Computed values

At the r2SCAN meta-GGA level, an Al5ZnIr6(201) slab (space group Cmmm) (remark: on (201), with the saddle 0.05 eV below the gas) shows a barrier to splitting gaseous H2O in r2SCAN of 0.00 eV.
At the r²SCAN+rVV10 level, the (120) surface of Tl3AgI4 (space group Pmmn) shows a surface energy of 0.3 J/m².
According to r2SCAN meta-GGA, Ga2Ta2N (space group P63/mmc) has a calculated band gap of 0.0 eV.
According to r2SCAN meta-GGA, interstitial hydrogen (H_i) in Rh2Co (space group P-62m) (remark: in a cell of 18 atoms) has a binding energy of one added H atom of -0.08 eV and a volume that one added H atom takes up of 2.0 Å³.
According to r²SCAN+rVV10, a Bi6Rh6NiMg4(211) slab (space group Im-3m) (spin-paired calculation) has a surface energy of 1.0 J/m².
At the r²SCAN+rVV10 level, InGa7As8 (space group F-43m) shows a magnetic moment of 0.0 μB per atom.
According to HSE06 hybrid DFT, Li11P4O16 (space group P21/m) has a calculated band gap of 1.6 eV.
At the r²SCAN+U level, a neutral missing oxygen atom (v_O) in W4Mn2K3Cs9O24 (space group P-3m1) shows a change of the net moment by a vacancy of 2 μB.
In experiments on AlAs (F-43m), the band gap is 2.16 eV (approximate). According to HSE06 hybrid DFT, AlAs (space group Pbam) has a calculated band gap of 2.3 eV.
According to r2SCAN meta-GGA, Pd6La2Si (space group R-3m) has a volume of 19 Å³ per atom.
At the r2SCAN meta-GGA level, MoPoO5 (space group P-1) shows an energy above competing phases of 2 meV/atom.
According to DD-r²SCANH with spin-orbit coupling, K12Hg2AsTe5 (space group R-3m) has an excess of the least direct gap over the band gap by DD-r2SCANH of 0.00 eV.